r2SCAN meta-GGA gives a Pd atom occupying a La lattice site (PdLa) in hexagonal La2O3 (No. 164) a Bader charge of the Pd atom (defect charge +2) of 1.09 e, a Bader charge of the Pd atom (defect charge +1) of 1.40 e, a Bader charge of the Pd atom (defect charge -1) of 0.79 e and a Bader charge of the Pd atom (defect charge -3) of -0.04 e.

HSE06 hybrid DFT predicts that an adatom of Pd on free-standing monolayer InSe (remark: such sites, shapes and spins missed their lab check) has a Bader charge of the Pd atom (charge 0) of -0.24 e, a net spin moment (charge -1) of 1 μB, a distance from the Pd atom to its nearest neighbour, Se (charge -1) of 2.42 Å, a height of the Pd atom above the sheet's outer atomic plane (charge -1) of 0.11 Å and a Bader charge of the Pd atom (charge -1) of -0.23 e.

r2SCAN+rVV10 gives a Pd atom occupying a W lattice site (PdW) in 2H-WS2 (remark: this charge state isn't settled) a Bader charge of the Pd atom (defect charge 0) of 0.33 e.

r2SCAN meta-GGA predicts that a Pd atom occupying a Ga lattice site (PdGa) in cubic GaAs has a Bader charge of the Pd atom (defect charge -2) of -0.22 e.